Computed values

We ran RPBE on r2SCAN geometries on amorphous W₃₉Si₂₃N₃₈ with one W atom replaced by K (averaged over sites) (remark: not checked against measurements; a learned potential made the glass; some hops differ from the host atom's; only 2 sites gave a value; sites were chosen for an easy hop of the host's atom) and found that its impurity–vacancy binding energy with a neighboring V_W (positive values mean attraction) is 0.10 eV. When an intact Si-N bond near the interface of nitrided SiO₂ on Si(110) (0.2 Å into the amorphous SiO2 from interface 1, total charge 0, reaction: Si-N + H2 → Si-H + H-N) is calculated with DFT-r2SCAN (remark: one path at one site in one model; may include a change elsewhere in the stack; not checked against measurements), the initial-state energy relative to the isolated neutral site and gas-phase H₂ is 1.13 eV, the apparent activation energy relative to the separated neutral site and gas-phase H₂ is 2.15 eV and the energy change from the isolated neutral site and gaseous H₂ to the final state is 0.33 eV.